Task: estimate the DFT (r2SCAN) result for HfNbAs2Te2 [Imm2].
Answer: Hf 5d electron count per atom (filled states) 3.1, normalized first moment of the occupied Hf 5d projected density of states about EF -3.39 eV, Nb 4d electron count per atom (filled states) 4.2, normalized first moment of the occupied Nb 4d projected density of states about EF -3.17 eV, As 4s electron count per atom (filled states) 1.7 and normalized first moment of the occupied As 4s projected density of states about EF -11.24 eV

Task: estimate the DFT (r2SCAN) result for K2Sm2IrO7 [#167].
Answer: O 2p electron count per atom (filled states) 4.9 and VBM-referenced center of mass of the occupied O 2p partial DOS -2.21 eV

Task: estimate the DFT (r2SCAN) result for CaAg8 [#139].
Answer: Ag 4d electron count per atom (filled states) 9.9 and normalized first moment of the occupied Ag 4d projected density of states about EF -4.91 eV

Q: What does r2SCAN+rVV10 give for Sc2Te3 [Fddd]?
A: The Sc 3d electron count per atom (filled states) is 1.7, the VBM-referenced center of mass of the occupied Sc 3d partial DOS is -2.56 eV, the Te 5s electron count per atom (filled states) is 1.8, the VBM-referenced center of mass of the occupied Te 5s partial DOS is -11.02 eV, the Te 5p electron count per atom (filled states) is 4.6 and the VBM-referenced center of mass of the occupied Te 5p partial DOS is -2.60 eV.

Q: What does DFT (r2SCAN) give for TaPtCuZn [#216]?
A: The Ta 5d electron count per atom (filled states) is 4.3, the normalized first moment of the occupied Ta 5d projected density of states about EF is -2.91 eV, the Pt 5d electron count per atom (filled states) is 8.9, the normalized first moment of the occupied Pt 5d projected density of states about EF is -4.35 eV, the Cu 3d electron count per atom (filled states) is 9.7 and the normalized first moment of the occupied Cu 3d projected density of states about EF is -3.24 eV.

Q: What does r2SCAN+rVV10 give for C12H9ClN2O2Ru [#2]?
A: The C 2p electron count per atom (filled states) is 2.7, the VBM-referenced center of mass of the occupied C 2p partial DOS is -5.33 eV, the O 2p electron count per atom (filled states) is 4.4, the VBM-referenced center of mass of the occupied O 2p partial DOS is -5.95 eV, the Cl 3p electron count per atom (filled states) is 5.6 and the VBM-referenced center of mass of the occupied Cl 3p partial DOS is -1.00 eV.

Task: estimate the r2SCAN+rVV10 result for Sc2SbTe [#194].
Answer: Te 5s electron count per atom (filled states) 1.7, normalized first moment of the occupied Te 5s projected density of states about EF -12.42 eV, Te 5p electron count per atom (filled states) 4.6 and normalized first moment of the occupied Te 5p projected density of states about EF -4.08 eV

Task: estimate the r2SCAN+U result for Ba3Hf2MoO9 [#12].
Answer: Ba 5p electron count per atom (filled states) 5.9, VBM-referenced center of mass of the occupied Ba 5p partial DOS -11.89 eV, Hf 5d electron count per atom (filled states) 1.8, VBM-referenced center of mass of the occupied Hf 5d partial DOS -4.17 eV, Mo 4d electron count per atom (filled states) 3.7 and VBM-referenced center of mass of the occupied Mo 4d partial DOS -3.73 eV

Q: What does DFT (r2SCAN) give for YCu2In [#51]?
A: The Y 4d electron count per atom (filled states) is 2.2, the normalized first moment of the occupied Y 4d projected density of states about EF is -2.27 eV, the Cu 3d electron count per atom (filled states) is 9.7, the normalized first moment of the occupied Cu 3d projected density of states about EF is -3.16 eV, the In 5s electron count per atom (filled states) is 1.2 and the normalized first moment of the occupied In 5s projected density of states about EF is -6.04 eV.

Task: estimate the DFT (r2SCAN) result for Ti10Sn3Sb3 [P-62m].
Answer: Sb 5s electron count per atom (filled states) 1.5, normalized first moment of the occupied Sb 5s projected density of states about EF -10.54 eV, Sb 5p electron count per atom (filled states) 3.7 and normalized first moment of the occupied Sb 5p projected density of states about EF -3.96 eV

Task: estimate the DFT (r2SCAN) result for K2MgPt2O6 [C2/m].
Answer: K 3p electron count per atom (filled states) 5.9, VBM-referenced center of mass of the occupied K 3p partial DOS -12.95 eV, Pt 5d electron count per atom (filled states) 7.7, VBM-referenced center of mass of the occupied Pt 5d partial DOS -3.34 eV, O 2p electron count per atom (filled states) 5.0 and VBM-referenced center of mass of the occupied O 2p partial DOS -3.20 eV

Task: estimate the DFT (r2SCAN) result for BaAuSF [#67].
Answer: Ba 5p electron count per atom (filled states) 6.0, VBM-referenced center of mass of the occupied Ba 5p partial DOS -12.74 eV, Au 5d electron count per atom (filled states) 9.6, VBM-referenced center of mass of the occupied Au 5d partial DOS -3.69 eV, S 3p electron count per atom (filled states) 5.0 and VBM-referenced center of mass of the occupied S 3p partial DOS -2.98 eV